| compound | symmetry | method | remark | bulk over shear modulus | longitudinal sound speed [km/s] | transverse sound speed [km/s] | mean sound speed [km/s] | Debye temperature [K] | minimum lattice thermal conductivity [W/(m K)] |
|---|---|---|---|---|---|---|---|---|---|
| Pd2Pt3Zn3 | Immm | r2SCAN | metallic, and in good metals electrons carry most of the heat | 3.37 | 4.31 | 1.99 | 2.24 | 274 | 0.78 |
| La6CoRu2Au | R3 | r2SCAN | metallic, and in good metals electrons carry most of the heat | 3.30 | 2.89 | 1.34 | 1.51 | 146 | 0.33 |
| tetragonal Sn3O4 | P4_2/mbc, #135 | r2SCAN | - | 3.24 | 3.93 | 1.84 | 2.07 | 241 | 0.65 |
| orthorhombic LaCo2AsN | Cmcm, #63 | r2SCAN | metallic, and in good metals electrons carry most of the heat | 1.83 | 5.53 | 3.11 | 3.46 | 421 | 1.1 |
| tetragonal MnO2 | P4_2/m, #84 | r²SCAN+U | - | 2.86 | 6.36 | 3.11 | 3.49 | 432 | 1.2 |
| monoclinic La6Ge2PSe3 | C2/m, #12 | r²SCAN+rVV10 | metallic, and in good metals electrons carry most of the heat | 1.68 | 4.55 | 2.62 | 2.91 | 281 | 0.58 |
| cubic In4SnS4 | Pa-3, #205 | r²SCAN+rVV10 | - | 1.86 | 3.39 | 1.90 | 2.11 | 211 | 0.45 |
| rhombohedral BaSr2LaIn4 | R-3m, #166 | r2SCAN | metallic, and in good metals electrons carry most of the heat | 1.91 | 3.20 | 1.78 | 1.98 | 182 | 0.36 |
| cubic Ca3TlN | Pm-3m, #221 | r2SCAN | metallic, and in good metals electrons carry most of the heat | 1.40 | 4.68 | 2.83 | 3.13 | 324 | 0.70 |
| monoclinic CaY2F8 | Cm, #8 | r2SCAN | - | 2.00 | 5.49 | 3.00 | 3.35 | 426 | 1.2 |
| tetragonal Cu3NiS4 | I-42m, #121 | r2SCAN | metallic, and in good metals electrons carry most of the heat | 4.45 | 5.01 | 2.08 | 2.36 | 272 | 0.77 |
| rhombohedral SrCr2SnO6 | R3, #146 | r²SCAN+U | - | 1.90 | 7.02 | 3.91 | 4.35 | 574 | 1.6 |